Calculated properties

According to PBE+U, Ni2Te2O9 (space group Fdd2, No. 43) has a ΔHf of -1.04 eV/atom.
In experiments on TaSi2 (hexagonal, P6222), the formation enthalpy is -119.2 kJ/mol. According to PW91, TaSi2 (space group Fm-3m, No. 225) (remark: doubtful: it includes the strain energy of another functional's geometry) has a ΔHf of 0.44 eV/atom.